DFT results

monoclinic AgCuCrF6 (110) surface [C2/c, No. 15], outermost layer Cu (out of CuCrF), subsurface 2 F (out of 3 F), F (out of 3 F), CrF (out of CuCrF) and F, from the bulk band edges | HSE06 | ionization potential (IP) 5.98 eV
monoclinic Li2TeO3 (001) surface [C2/c, No. 15], outermost layer Te, subsurface O, from the bulk band edges | r²SCAN+rVV10 | ionization potential (IP) 5.68 eV
monoclinic SrSnSiS4 (011) surface [P21/m, No. 11], outermost layer SnS2, subsurface SrS, from the bulk band edges | HSE06 | ionization potential (IP) 6.04 eV
monoclinic YTa3N6 (10-3) surface [P21/m, No. 11], outermost layer N, subsurface N and N, from the bulk band edges | HSE06 | ionization potential (IP) 5.96 eV
wolframite-type MgMoO4 [P2/c], (010) surface, ending in 2 O over Mg, from the bulk band edges | HSE06 | ionization potential (IP) 7.83 eV
monoclinic Cu2CdGeTeSe3 (20-1) surface [Cm, No. 8], outermost layer Se, subsurface 2 Cu, from the bulk band edges | HSE06 | ionization potential (IP) 5.94 eV
tetragonal Ba8ZrTi7O24 (110) surface [I4mm, No. 107], outermost layer half a layer of O, subsurface Ba4ZrTi3O4, from the bulk band edges | r2SCAN | ionization potential (IP) 6.23 eV
SrP2O6 [P21/c], (010) surface, ending in O over PO, O, O and P, from the bulk band edges | HSE06 | ionization potential (IP) 11.22 eV
YAgSn2S4 [P2/m], (100) surface, ending in half a plane of AgSn over 2 S, from the bulk band edges | HSE06 | ionization potential (IP) 4.10 eV
CrVO4-type InPO4 (112) surface, outermost layer O, subsurface O and O, from the bulk band edges | HSE06 | ionization potential (IP) 9.17 eV
BaCu2Si2O7 [Pnma], (001) surface, ending in 2 O over BaO2 (out of BaSi2O2), O, 2 Si (out of BaSi2O2) and 2 Cu, from the bulk band edges | r2SCAN | ionization potential (IP) 6.85 eV
distorted infinite-layer CaFeO2 (110) surface, outermost layer half a layer of Fe, subsurface O, from the bulk band edges | r²SCAN+U | ionization potential (IP) 5.39 eV